Computed values

compound & space group & functional & ΔE$_f$ [eV/atom] \\
\hline
TaPt$_2$S$_2$Se$_4$ & P3m1, no. 156 & RPA@r²SCAN & -0.59 \\
TiNiCuAl & P$\bar{6}$m2, no. 187 & DFT-PBEsol & -0.43 \\